1. monoclinic Ba5PdRh (C2/c): r2SCAN Drude plasma energy ħΩ_p 1.62 eV, rms Fermi velocity ⟨v_F²⟩^(1/2) 2.64 ×10⁵ m/s, ρ0 × λ 52.2 ×10⁻¹⁶ Ω m², lowest Drude plasma frequency 1.47 eV, highest plasma frequency ωp in any direction 1.73 eV, product of resistivity and electron mean free path along the most favourable axis 46.2 ×10⁻¹⁶ Ω m²
2. AgReO4 (I41/a): r2SCAN shear modulus 12.9 GPa, Young's modulus E 35.6 GPa, Poisson ratio 0.38, density 7.13 g/cm³, inverse volume compressibility 48.1 GPa, universal anisotropy 0.17; vs experiment: density = 7.05 g/cm³ (298 K), bulk modulus = 31 GPa
3. triclinic Mn2O5P (P-1): r²SCAN+U calculated electronic band gap 1.09 eV
4. K2YNb5O15 (Cmmm): r2SCAN B/G ratio 1.98, longitudinal sound velocity 7.94 km/s, transverse wave speed cT 4.37 km/s, average acoustic velocity 4.87 km/s, θD 610 K, glass limit of κ_lat 1.6 W/(m K)